First-principles data

CuSe7Y8 (I4/mmm) was studied in TM, where its average DOS within approximately ±0.4 eV of the Fermi level equals 0.470 states/eV per atom.